Computed values

DFT-r2SCAN gives the Ga-In pair (Ga on Ag's site and In on Ag's site) in Ag (Fm-3m) (108-site supercell, 5.04 Å apart, on lattice sites 5.03 Å apart, sharing 2 host neighbours) a d_min(In-Ag) of 2.92 Å and an off-center displacement of In of 0.01 Å.